tetragonal AgIn2LaZn in I4mm, #107 by HSE06 hybrid DFT (remark: without LO-TO splitting) -> ω_max(Γ) 204 1/cm
Sr2Au in Pnnm by HSE06 hybrid DFT (remark: without LO-TO splitting) -> ω_max(Γ) 126 1/cm
hexagonal LiRh in P-6m2, #187 by MACE-MPA-0 (machine-learned potential) (remark: without LO-TO splitting) -> ω_max(Γ) 399 1/cm
cubic diamond (C) by DFT (PBEsol) (remark: without LO-TO splitting) -> ω_max(Γ) 1310 1/cm; vs observed: highest zone-centre phonon 1332 cm⁻¹ (diamond, single crystal, Raman)
trigonal Al2InLaPt2 in P-3m1, #164 by r2SCAN meta-GGA (remark: without LO-TO splitting) -> ω_max(Γ) 306 1/cm
tetragonal Si2Ta2Ti in P4/mbm, #127 by PET-MAD-S 1.6 (machine-learned potential) (remark: without LO-TO splitting) -> ω_max(Γ) 473 1/cm
cubic CdRh2Zn in Fm-3m, #225 by r2SCAN meta-GGA (remark: without LO-TO splitting) -> ω_max(Γ) 213 1/cm
cubic AuBrLi2 in Fm-3m, #225 by vdW-DF-cx (remark: without LO-TO splitting) -> ω_max(Γ) 279 1/cm